hydroxylated α-cristobalite SiO2(101) with 4.9 single silanols per nm², reaction O-H* + Mn(EtCp)2 → O-Mn(EtCp)* + EtCpH (first ligand exchange), cell cross-section 1.63 nm² parallel to the surface / ωB97M-V//r²SCAN+rVV10 (remark: not checked against measurements) / E_des (product) 1.21 eV